Calculated properties

Q: What does HSE06 give for a boron dopant on a tin site (BSn) in tetragonal rutile tin(IV) oxide (charge -1, B relaxed off the site, like an interstitial beside a vacancy)?
A: The d(B–O) for the 6th closest O atom among the neighbours of B and of its initial site is 2.99 Å and the B–O bond-stretching force constant (6th closest O atom among the neighbours of B and of its original site) is -0.8 eV/Å².